Formula & Space group & Functional & Remark & Result \\
\hline
CeMgAg & P-62m & DFT (r2SCAN) & - & site moments (Ce) 1.13 μB \\
YCmSe$_3$ & No. 63 & r²SCAN+rVV10 & - & electron mass (along a) 0.38 m_e; electron mass (along c) 0.79 m_e; electron mass (along b) 0.97 m_e \\
PdAu$_4$Bi$_{10}$ & No. 166 & r²SCAN+rVV10 & metallic, and in good metals electrons carry most of the heat & bulk over shear modulus 8.37; longitudinal sound speed 2.76 km/s; transverse sound speed 0.89 km/s; mean sound speed 1.01 km/s; Debye temperature 99 K; minimum lattice thermal conductivity 0.27 W/(m K) \\
CaLa$_2$SnN & No. 123 & r²SCAN+rVV10 & - & formation energy -1.2 eV/atom \\